First-principles data

diamond cubic Si (Fd-3m), substitutional arsenic dopant neighboring a substitutional zinc dopant, ground-state configuration in each charge state
functional: DFT (r2SCAN)
remark: the spin is unsure
lowest principal value of the elastic dipole (positive if it expands the crystal) (charge +1, Fermi level at the valence band top): 0.2 eV
middle principal value of the elastic dipole (positive if it expands the crystal) (charge +1, Fermi level at the valence band top): 0.2 eV
highest principal value of the elastic dipole (positive if it expands the crystal) (charge +1, Fermi level at the valence band top): 7.7 eV

Al2O3, PKA on the Al sublattice, corundum-type, 6-fold O coordination, 190-atom cell, T = 0 K, single 39.1 eV recoil event along [0.57 0.43 -1 -0.31], 3° from the vector to a bonded neighbor, aimed to pass 0.1 Å from the O atom 1.9 Å ahead
functional: HSE06 on r2SCAN geometries
remark: not checked against measurements
energy stored in the relaxed damage: 11.22 eV

beta-Ga2O3 (C2/m), fluorine substitutional on oxygen neighboring a gallium vacancy, charge 0, spin 1, on the Ga site with 4 O at a mean 1.84 Å and the O site with 3 Ga at a mean 1.91 Å, about C1 symmetry, nucleus: Ga with 4 O at 1.83 to 1.86 Å, 6.23 Å from the atom with the most spin
functional: DD-PBE0 on HSE06 geometries
quadrupole coupling eQVzz/h of ⁶⁹Ga: -21.5 MHz
net spin on the atom (in its Voronoi cell): -0.005 electrons

gadolinium and fluorine co-doped monoclinic HfO2 (P21/c) with cation-site and anion-site dopant fractions of 3.12% and 1.56% respectively, relaxed lattice parameters and positions (zero stress), one Hf31GdO63F SQS, no configurational averaging
functional: HSE06 on r2SCAN+rVV10 geometries
remark: not checked against measurements
energy relative to the polar Pca21 phase: -64.9 meV per formula unit

amorphous HfO2 with 6.7 OH per nm², reaction HfCl4 → HfCl3* + Cl* at a full inhibitor layer of acetic acid (bound by AcOH + OH* → C2H3O2* + H2O; 6.7 per nm²), 1.19 nm² cell, gas at 10 Pa
functional: transition-state theory on optB88-vdW//r2SCAN+rVV10
remark: not checked against measurements; from a constrained structure, not a true saddle; one patch of a glass that a learned potential made; other bonds change too; the final products' energy is unknown; with estimated vibrations
log10 of the net rate per site in s⁻¹, ignoring competing reactions (150 °C): -40.8
log10 of the net rate per site in s⁻¹, ignoring competing reactions (250 °C): -31.2
log10 of the net rate per site in s⁻¹, ignoring competing reactions (350 °C): -26.3

SrPtIn2 (Cmcm), geometry optimized at the r²SCAN level, axis convention a < c < b
functional: r2SCAN + SOC + Boltzmann transport with a constant mean free path
remark: not checked against measurements
transverse orbital magnetoresistance Δρ/ρ (averaged over three axes, with field times mean free path at 100 T nm): 2.3 %
transverse orbital magnetoresistance Δρ/ρ (averaged over three axes, with field times mean free path at 1000 T nm): 64 %
longitudinal orbital magnetoresistance Δρ/ρ (averaged over three axes, with field times mean free path at 100 T nm): 0.50 %
longitudinal orbital magnetoresistance Δρ/ρ (averaged over three axes, with field times mean free path at 1000 T nm): 11 %

Cu (Fm-3m), He_{i} diffusion
functional: r2SCAN + harmonic transition-state theory
remark: not checked against measurements; rough, as the barrier is comparable to kT; most of the impurity would be trapped at vacancies, so a measured diffusivity would be lower
log10 of the diffusivity in m²/s (100 °C): -7.6
log10 of the diffusivity in m²/s (400 °C): -7.2
log10 of the diffusivity in m²/s (800 °C): -7.0
activation energy of diffusion (Arrhenius slope at 400 °C): 0.07 eV
log10 of the diffusion prefactor D0 in m²/s (400 °C): -6.7

Cu substituting for one Ni atom at a depth of 1.7 Å in Ni/Si-terminated NiSi(111), b < a < c setting
functional: BEEF-vdW on rescaled rev-vdW-DF2 geometries
remark: the same calculation in rev-vdW-DF2 missed its lab check on pure metals
substitution energy (Cu taken from solid Cu, Ni returned to ferromagnetic solid Ni): 1.13 eV
segregation energy (from the like site 4.0 Å deep, negative if this site is favored): -0.14 eV

dangling bond on a Ga atom back-bonded to two As and one O, near the interface between Al2O3 and In0.5Ga0.5As(001) terminated by cations, 0.5 Å into the In0.5Ga0.5As from interface 2, the lower cation-terminated (001) face of In0.5Ga0.5As against Al2O3, total charge +1, reaction: Ga-H + H on an anion → bare Ga + H2
functional: DFT (r2SCAN)
remark: one path at one site in one model; only H's modes are counted, with one too many at the saddle; not checked against measurements
zero-point correction to the forward barrier (with hydrogen): -0.097 eV
zero-point correction to the forward barrier (with deuterium): -0.068 eV
zero-point correction to the reverse barrier (with hydrogen): 0.029 eV
zero-point correction to the reverse barrier (with deuterium): 0.020 eV
zero-point correction to the reaction energy (with hydrogen): -0.126 eV
zero-point correction to the reaction energy (with deuterium): -0.089 eV

baddeleyite (ZrO2), zirconium-vacancy-assisted migration of zirconium-site hafnium, path: the lowest for long-range travel along one line, charge -4
functional: DFT (PBEsol)
remark: a rival form or path lies close; not checked against measurements
migration volume (positive if pressure raises the barrier): -5.3 Å³
slope of the migration barrier with tensile biaxial strain in the (001) plane: 23 meV/%
slope of the migration barrier with tensile strain under uniaxial stress along [100]: 21 meV/%

InGaZnO4 (P2/m), gallium vacancy, Ga and Zn ordered in rows, charge 0, spin 1/2, about C1 symmetry, nucleus: In with 6 O at 2.12 to 2.34 Å, 2.34 Å from the atom with the most spin
functional: r2SCAN on HSE06 geometries
remark: the state is in doubt; the isotropic part lacks core polarization
isotropic ¹¹⁵In hyperfine coupling a: -48.9 MHz
axial ¹¹⁵In hyperfine coupling b (A∥ = a + 2b): 8.50 MHz

amorphous In-Ga oxide (In:Ga = 1:1), In atom (neighbours O at 2.07, 2.13, 2.14 and 2.26 Å; nearest metal Ga at 2.93 Å; 1.91 Å from the defect) at an O vacancy (charge +1; the missing O was bonded to 2 In and 1 Ga; nearest metals Ga at 1.7 Å, In at 1.9 Å, In at 2.7 Å, Ga at 3.1 Å and Ga at 3.3 Å)
functional: DFT (r2SCAN)
remark: a learned potential made the glass; this form is never the stable one in HSE06
net s spin on the atom (in its PAW sphere): 0.053 electrons
net p spin on the atom (in its PAW sphere): 0.052 electrons
net d spin on the atom (in its PAW sphere): 0.013 electrons

amorphous indium gallium zinc oxide (In:Ga:Zn = 2:1:3 in atomic ratio) with interstitial hydrogen, mean value over the sites
functional: DFT (r2SCAN)
remark: a learned potential made the glass; not checked against measurements; leaves out levels buried in the valence band, so may be too shallow; some of its traps are shallow in r2SCAN, and may ionise in a larger cell
filled Kohn-Sham defect level relative to the conduction band minimum (charge -1, as a hydroxyl beside two trapped electrons): -0.15 eV

the gas-phase dissociative ionization e⁻ + Ru(EtCp)(dmpd) → Ru(dmpd)⁺ + EtCp + 2 e⁻, dmpd: 2,4-dimethylpentadienyl
functional: r2SCAN-D4//ωB97X-D3(BJ)
remark: not checked against measurements
thermochemical threshold energy at 0 K: 10.74 eV

5-layer stack of BN in Ab Ba Ac Cb Bc stacking, site letters run upward through the stack, cations lowercase and anions uppercase
functional: DFT-LDA
remark: not checked against measurements
lattice constant (fixed at the lone layer's): 2.489 Å
electrostatic potential step (vacuum above minus below): 297.7 mV
out-of-plane 2D polarization (positive upward): 2.636 pC/m

gas-phase reaction SnH3Me → SnH2Me + H
functional: CCSD(T)//PBE0-D3(BJ)
bond dissociation enthalpy at 298 K: 321.1 kJ/mol

the reaction Al(C2H5)3Cl* → Al(C2H5)2Cl* + C2H5* on Al-terminated Al3Ti(110)
functional: RPBE//rev-vdW-DF2
remark: this method puts whole depositions too far uphill
reaction energy (each species adsorbed separately): -0.19 eV

the gas-phase reaction HfCp2Cl2 + NH3 → HfCpCl2(NH2) + CpH
functional: r2SCAN-D4//PBE0-D3(BJ)
remark: not checked against measurements
reaction enthalpy at 298 K: 56.5 kJ/mol

gaseous Te(iPr)F, name: fluoro(isopropyl)tellurium
functional: ωB97X-D3(BJ)
Hirshfeld charge on the Te atom: 0.24 e
Hirshfeld charge on the isopropyl ligand: -0.01 e
Hirshfeld charge on the F atom: -0.23 e

Rh (Fm-3m), antimony on the rhodium sublattice at the γ_us configuration for (111) slip by 1/6[11-2]
functional: DFT (r2SCAN)
remark: not checked against measurements
segregation energy (on the site nearest the fault plane, negative if bound): -0.195 eV
change in the fault energy per 1% of sites (estimated for a dilute random solution): -12.4 mJ/m²

first intermediate in the aqueous cleavage of the Si-C bond of Si(OH)3-CH2SiH3 (a cluster model of SiC or SiCO) by HF, 3 further explicit waters, etchant at 1 mol/L, dissociative path; at this point: with the bond whole
functional: ωB97M-V/SMD//B3LYP-D4
Si-C Wiberg bond order (bond to the leaving group): 0.34
intrinsic atomic orbital charge on the central Si: 1.94 e
intrinsic atomic orbital charge on the leaving C: -1.01 e

interstitial H in amorphous In-Ga oxide (In:Ga = 2:1), 180-atom sample no. 8, Fermi level at the conduction band minimum, against ½H2
functional: hybrid DFT (HSE06)
remark: a learned potential made the glass; not checked against measurements
formation energy at the most stable site (charge +1): -1.32 eV
formation energy at the most stable site (charge -1, counting only the hydride at -1): 1.21 eV

dissociation of gaseous TaCl5(CO) into TaCl5 and CO
functional: r2SCAN-D4//ωB97X-D3(BJ)
remark: not checked against measurements
bond dissociation energy at 0 K: 0.46 eV

Ru (P63/mmc), randomly placed interstitial N atoms, 3.1 per 100 lattice sites, atoms at rest, averaged over directions
functional: LDA + Kubo-Greenwood on PBEsol geometries
remark: not checked against measurements
residual resistivity: 14.0 μΩ cm
residual resistivity per defect concentration: 4.5 μΩ cm per % of sites

gas-phase dissociative electron attachment e⁻ + AlMe2(SMe) → AlMe(SMe) + CH3⁻
functional: r2SCAN-D4//ωB97X-D3(BJ)
remark: not checked against measurements
thermochemical threshold energy at 0 K: 3.34 eV

S on Zr's site in free-standing monolayer 1T-ZrS2
functional: r2SCAN+rVV10
remark: the carrier is lower when delocalised; one charge is never the lowest in HSE06 (negative U); such values missed their lab check
transition level above valence band (+1/0): -0.57 eV
transition level below conduction band (+1/0): 2.10 eV
transition level relative to the vacuum level (+1/0): -7.37 eV

one Zr atom on free-standing pristine monolayer 1T-PtSe2
functional: rev-vdW-DF2 on r2SCAN+rVV10 geometries
remark: not checked against measurements; a trap on the path costs more to leave; this method shows no barrier at that structure
barrier to pass through the sheet from where it lands: -0.02 eV

CHCCHC adsorbed on Ir(111)
functional: optB88-vdW//rev-vdW-DF2
remark: the same calculation in rev-vdW-DF2 missed its lab check
formation energy (against CH4(g) and H2(g)): 4.47 eV

gaseous InMe3(NHMe2), name: (dimethylamine)trimethylindium
functional: B2GP-PLYP-D3(BJ)//ωB97X-D3(BJ)
remark: not checked against measurements; the ion is at best metastable
anion vertical detachment energy (the anion is in loosely held pieces): 1.08 eV

heavily carbon-doped Si3Ge (P-4m2) with 4.17% silicon-site substitution (1.5×10²¹ cm⁻³), ordered alloy, periodic array of neutral dopants, site beside 4 Si, at the undoped r2SCAN lattice, site symmetry -42m, no spin-orbit coupling
functional: HSE06 on r2SCAN geometries
remark: this method missed its lab check; another form is close in energy, and other methods may prefer it
computed change in the band gap on doping (between the host-like band edges): -0.051 eV

fragmentation of adsorbed CH3OH into CH3 and OH adspecies on Si-terminated CoSi2(111)
functional: optB88-vdW//rev-vdW-DF2
remark: the same calculation in rev-vdW-DF2 missed its lab check
activation barrier from the adsorbed reactant: 1.05 eV
energy of the transition state relative to the gas-phase reactant: 0.49 eV

gas-phase reaction WF6 + C6H5OH → W(OC6H5)F5 + HF, second reactant: a molecular model of a phenolic hydroxyl; surface modeled: an oxidised carbon mask, or a resist
functional: transition-state theory with Eckart tunneling on r2SCAN-D4//ωB97X-D3(BJ)
remark: not checked against measurements
log10 of the rate constant in cm³ molecule⁻¹ s⁻¹ (100 °C, high-pressure limit): -23.7
log10 of the rate constant in cm³ molecule⁻¹ s⁻¹ (200 °C, high-pressure limit): -21.9
log10 of the rate constant in cm³ molecule⁻¹ s⁻¹ (300 °C, high-pressure limit): -20.7
log10 of the rate constant in cm³ molecule⁻¹ s⁻¹ (400 °C, high-pressure limit): -19.9